Compound	Case	Method	Slab deformation energy [eV]	Adsorbate distortion energy [eV]	Interaction energy of the strained adsorbate and surface in the distortion/interaction analysis [eV]	E_ads,nl (nonlocal dispersion part of the adsorption energy) [eV]	Adsorption-induced change in zero-point energy [eV]	Highest-frequency harmonic mode of the adsorbate [cm-1]
clean alpha-phase Al2O3(0001) substrate after H2O adsorption	coverage 0.73 per nm², intact	r²SCAN+rVV10	0.22	0.01	-1.66	-0.10	0.11	3767